Computed values

Calculations on Hf5CuPb3 (P6_3/mcm) with r2SCAN yield an avg. Bader vol. (Hf) of 16.9 Å3, an avg. Bader vol. (Cu) of 18.6 Å3 and an avg. Bader vol. (Pb) of 29.1 Å3.
With HSE06, we obtain for InAlN2 (I-42d) a calculated smallest valence-to-conduction band separation at the same k-point of 2.54 eV and a calculated band-gap energy (incl. SOC) of 2.54 eV. Measurements on Al0.5In0.5N (alloy, wurtzite, P63mc) find an optical gap of 2.56 eV (film, sputtered on sapphire, degenerate n-type 10^20-10^21 cm-3, Burstein-Moss shifted).
With r2SCAN+U, we obtain for CaTi2O4 (Cmcm) a K0 of 176 GPa.
Calculations on Sc9InAl2 (P4/mmm) with r2SCAN (remark: metallic, and in good metals electrons carry most of the heat) yield a K/G of 1.47, a longitudinal elastic wave velocity (vl) of 5.95 km s⁻¹, a transverse wave speed cT of 3.55 km s⁻¹, an average sound velocity of 3.93 km s⁻¹, a characteristic Debye temperature Θ of 416 K and an amorphous limit of the lattice thermal conductivity of 0.92 W m-1 K-1.
With r2SCAN, we obtain for Y5Au4Ga (P4/mmm) an interband part of Im ε(ω) at a photon energy of 3 eV of 8.5 and an interband part of Im ε(ω) at a photon energy of 5 eV of 6.0.
Calculations on Sc4PdGa12 (Im-3m) with r2SCAN yield a K0 of 94 GPa.
With r2SCAN+rVV10, we obtain for C3H3NOS2 (P2_1/c) a formation energy of -0.23 eV/atom.
Calculations on SnTeS4 (C2/m) with r2SCAN+rVV10 shifted to the HSE06 gap yield a calculated onset–gap separation (E_onset − E_gap) of 0.50 eV, a direct absorption edge (α = 10 μm⁻¹) of 2.02 eV, a 589 nm absorption coefficient due to k-conserving transitions of 27 per μm and a theoretical maximum power conversion efficiency of a 0.5 μm thick solar cell from direct absorption of 18.4 %.
Calculations on ZrAuZn2 (F-43m) with r2SCAN yield a DOS at EF of 0.32 per eV per atom.
Calculations on Cs2Li3GaSe4 (Ibam) with r2SCAN+rVV10 yield a volume per atom of 26.1 Å^3/atom.
Calculations on Ga3AlSb4 (P-43m) with r2SCAN+rVV10 yield an avg. Bader vol. (Ga) of 20.6 Å3, an avg. Bader vol. (Al) of 10.1 Å3 and an avg. Bader vol. (Sb) of 39.3 Å3.
With r2SCAN, we obtain for Zr3Mn8Al (Cm) (remark: metallic, and in good metals electrons carry most of the heat) a K/G of 1.13, a longitudinal elastic wave velocity (vl) of 4.92 km s⁻¹, a transverse wave speed cT of 3.13 km s⁻¹, an average sound velocity of 3.45 km s⁻¹, a characteristic Debye temperature Θ of 407 K and an amorphous limit of the lattice thermal conductivity of 0.98 W m-1 K-1.